First-principles data

| Compound | Case | Theory | Remark | Result |
|---|---|---|---|---|
| inward N diffusion at Mo(110) | the most weakly bound atom of an adsorbed layer of 5.3 N atoms/nm² (3 per cell), with the others left on the surface, from its most stable site on the surface to that up to 2.15 Å deep | rev-vdW-DF2 + harmonic transition-state theory | not checked against measurements | log₁₀ k (T = 200 °C, k in s⁻¹) -9.3; log₁₀ k (T = 300 °C, k in s⁻¹) -5.4; log₁₀ k (T = 400 °C, k in s⁻¹) -2.7 |
| amorphous Al2O3 sandwiched between W(110) electrodes with 6.2 additional O atoms/nm² | mean line of the regular O atoms 3 to 5.5 Å from the metal in the amorphous Al2O3 in a stack | r2SCAN ΔSCF | one small model of the interface; the stack has a lower, rebuilt form; the oxide's binding energies are probably too high | O 1s BE (vs. EF, calibrated to one measured line) 532.08 eV |
| free-standing (101) slab of polar orthorhombic (Pca21) ZrO2 with 8 cation layers | polar axis c, with 1 × (O replaced by N on the positive face and O replaced by F on the negative face) per 37 Å² cell | r2SCAN on r2SCAN+rVV10 geometries | not checked against measurements | E_surf (mean of both faces, relative to the crystal and free HF and NH3 and H2O at 0 K) 1.82 J m⁻²; energy relative to the bulk monoclinic (P21/c) phase and free HF and NH3 and H2O at 0 K 577.5 meV per cation; total energy of the corresponding bulk phase relative to the bulk m-phase (P21/c) 50.0 meV per cation; energy change from the bare film (per pair of charges put on the faces, taking up HF and NH3 and giving off H2O, negative if favorable) -0.360 eV; vacuum-level shift on going from the negatively to the positively polarised face -0.94 eV |
| Al2O3 (amorphous, 7.2 surface F per nm²) | reaction MoOCl4 → MoOCl3* + Cl*, 1.11 nm² cell, gas at 10 Pa | transition-state theory on optB88-vdW//r2SCAN+rVV10 | r2SCAN+rVV10 missed its lab check on sticking probabilities; includes a rearrangement of the surface; one patch of a glass that a learned potential made; the product can fall back, so it assumes a further step that takes 1 s; the slab has a lower form; with estimated vibrations | log10 of the net turnover frequency in s⁻¹ at 150 °C, neglecting competing reactions -3.9; log10 of the net turnover frequency in s⁻¹ at 250 °C, neglecting competing reactions -5.2; log10 of the net turnover frequency in s⁻¹ at 350 °C, neglecting competing reactions -6.7; log10 of the net turnover frequency in s⁻¹ at 450 °C, neglecting competing reactions -7.8 |